Simulation summary

Crystal	Symmetry	Method	Remark	Result
Zn2TiWO6	R3	r2SCAN+U	-	shortest Ti–O distance 1.93 Å; shortest Zn–O distance 1.94 Å; shortest W–O distance 2.02 Å
MnZrTe4	P2/m	r2SCAN+rVV10	-	ρ × λ (worst axis) 46.4 ×10⁻¹⁶ Ω m²; spin polarisation of the current 44 %
Au6ZnSb	P4/mmm	r²SCAN	-	electron occupation of the 5d subshell per gold atom 9.8; band center ε_5d − EF of occupied Au states -4.53 eV; electron occupation of the 3d subshell per zinc atom 10; band center ε_3d − EF of occupied Zn states -7.80 eV; electron occupation of the 5s subshell per antimony atom 1.9; band center ε_5s − EF of occupied Sb states -9.33 eV
SrAgAuSn2	I-4m2	r²SCAN	-	electron occupation of the 5p subshell per tin atom 3.3; band center ε_5p − EF of occupied Sn states -2.74 eV
Sr2Fe(CO3)F5	P21/c	r2SCAN+U	-	electron occupation of the 3d subshell per iron atom 5.5; occupied Fe 3d band center relative to the valence band maximum -6.02 eV; electron occupation of the 2p subshell per carbon atom 1.4; occupied C 2p band center relative to the valence band maximum -5.70 eV; electron occupation of the 2p subshell per oxygen atom 4.8; occupied O 2p band center relative to the valence band maximum -2.91 eV
RbSr2Cr2F11	I4/mmm	r2SCAN+U	-	energy separation to the next valence band of the same spin 0.00 eV
Eu2UF8	I4/mmm	r2SCAN+U	-	main component Vzz of the EFG tensor at Eu 4.43 ×10²¹ V/m²; (Vxx − Vyy)/Vzz at the Eu site 0.00; Eu NQCC (absolute value) 96.8 MHz; Eu NQR frequency ν_NQR (highest line) 29.0 MHz; main component Vzz of the EFG tensor at F -2.73 ×10²¹ V/m²; (Vxx − Vyy)/Vzz at the F site 0.45
Zr2CoAg	P4/mmm	r²SCAN	-	electron occupation of the 4d subshell per zirconium atom 3.2; band center ε_4d − EF of occupied Zr states -2.01 eV; electron occupation of the 3d subshell per cobalt atom 7.7; band center ε_3d − EF of occupied Co states -2.56 eV; electron occupation of the 4d subshell per silver atom 9.7; band center ε_4d − EF of occupied Ag states -5.36 eV
Sr13Ca2	P-1	r²SCAN	-	V/N 55 Å³ per atom
titanium tetrafluoride	Pnma	HSE	-	calculated smallest direct gap 6.46 eV; bandgap calculated with spin–orbit coupling (SOC) 6.46 eV
Rb8AuI4Br3	R-3m	r2SCAN+rVV10	-	average Bader volume of Rb 30.2 Å3; average Bader volume of Au 54.0 Å3; average Bader volume of I 62.8 Å3; average Bader volume of Br 50.2 Å3
Tutton salt Tl2Mg(SO4)2·6H2O	-	r2SCAN shifted to the HSE06 gap+SOC	-	absorption threshold for vertical transitions at α = 1 μm⁻¹ 5.90 eV; calculated absorption onset relative to the band gap 0.12 eV; absorption threshold for vertical transitions at α = 10 μm⁻¹ 6.08 eV; direct-transition absorption coefficient α(589 nm) 0.00 per μm; η_max of an ideal 0.5 μm thick solar cell (direct transitions only) 0.0 %
Zn2VN3	Cmc21	r²SCAN	-	electron DOS mass mde 0.85 m_e; 300 K effective density of conduction-band states NC 2e+19 cm⁻³; energy difference between the first and second conduction bands 0.50 eV; effective mass of holes 1.2 m_e; hole density-of-states effective mass 2.1 m_e; valence band effective density of states Nv at 300 K 7.8e+19 cm⁻³
LaFeN3	C2/m	HSE	-	calculated energy gap 1.7 eV
KTaVO5	C2/c	r2SCAN+U	-	calculated energy gap 0.9 eV
CuGeO3	R-3	r²SCAN	-	hole eff. mass (ab plane) 36 m_e; hole effective mass along the c axis 18 m_e
CuGeF6	P-1	r²SCAN	-	electron DOS mass mde 22 m_e; 300 K effective density of conduction-band states NC 2.6e+21 cm⁻³; energy offset of the next same-spin conduction band 2.90 eV; effective mass of holes 20 m_e; hole density-of-states effective mass 15 m_e; valence band effective density of states Nv at 300 K 1.5e+21 cm⁻³
Rh2InSn	I4/mmm	r²SCAN	-	density of states at the Fermi level 0.43 per eV per atom
TaPt14Cu	P4/mmm	r²SCAN	-	unscreened Drude plasma energy 4.69 eV; minimum unscreened ħω_p over polarizations 4.12 eV; LSPR quality factor −ε′/ε″ (λ = 633 nm) 0.49; percentage of solar radiation absorbed by an opaque slab 27 %; daylight transmittance of a 10 nm film 14 %; hyperbolic bandwidth 0.00 eV
Ba5SrS6	C2/m	r2SCAN+rVV10	-	energy above the convex hull 10 meV/atom; atomization energy per atom 5.07 eV per atom; calculated density 4.22 g/cm3
Cs2CeNp3O12	R-3m	r2SCAN shifted to the HSE06 gap	-	absorption threshold for vertical transitions at α = 1 μm⁻¹ 4.34 eV; calculated absorption onset relative to the band gap 0.98 eV; absorption threshold for vertical transitions at α = 10 μm⁻¹ 4.43 eV; direct-transition absorption coefficient α(589 nm) 0.00 per μm; η_max of an ideal 0.5 μm thick solar cell (direct transitions only) 0.3 %
Tl6TaCl12	R-3	r2SCAN+rVV10	-	heat of formation -1.3 eV per atom
La3Ga4Ge4	P2/m	r²SCAN	metallic, and in good metals electrons carry most of the heat	Pugh's ratio B/G 1.34; vl 4.64 km s⁻¹; speed of sound (transverse waves) 2.83 km s⁻¹; average speed of sound 3.13 km s⁻¹; θD 325 K; amorphous limit of the lattice thermal conductivity 0.70 W/mK
Ta2Rh2Pt	C2/m	r²SCAN	-	unscreened Drude plasma energy 4.03 eV; minimum unscreened ħω_p over polarizations 3.72 eV; lowest plasmon frequency 13.56 eV; percentage of solar radiation absorbed by an opaque slab 39 %; daylight transmittance of a 10 nm film 16 %; hyperbolic bandwidth 0.00 eV
Li2ZnGe	P63/mmc	r²SCAN	-	shortest Zn–Ge distance 2.46 Å; NN Li–Li separation 2.75 Å
NiAuSe2	R-3m	r2SCAN+SOC	-	MAE/V 0.89 MJ/m³; E_MCA 0.46 meV per magnetic atom
NH4PH2S2	Cmme	r2SCAN+rVV10	-	calculated energy gap 3.4 eV
Pd7BiP2	I4/mmm	r²SCAN	-	V/N 16 Å³ per atom
SrNi2TeO6	R3	r2SCAN+U	-	electron occupation of the 3d subshell per nickel atom 8.2; occupied Ni 3d band center relative to the valence band maximum -2.66 eV; electron occupation of the 5s subshell per tellurium atom 0.7; occupied Te 5s band center relative to the valence band maximum -9.54 eV; electron occupation of the 5p subshell per tellurium atom 1.3; occupied Te 5p band center relative to the valence band maximum -5.49 eV
Ca6Ge2O	P21/c	r²SCAN	-	incompressibility 36 GPa
Y3Cu9Al2	Immm	r²SCAN	metallic, and in good metals electrons carry most of the heat	Pugh's ratio B/G 2.73; vl 4.88 km s⁻¹; speed of sound (transverse waves) 2.42 km s⁻¹; average speed of sound 2.72 km s⁻¹; θD 321 K; amorphous limit of the lattice thermal conductivity 0.85 W/mK
SmCdB5O10	P21/c	r²SCAN	-	main component Vzz of the EFG tensor at Cd 6.75 ×10²¹ V/m²; (Vxx − Vyy)/Vzz at the Cd site 0.71